{"formula": "Al2BN3", "sg": "Amm2", "xc": "rev-vdW-DF2", "avg. distance from Al to its 3 NNs [Å]": 1.814}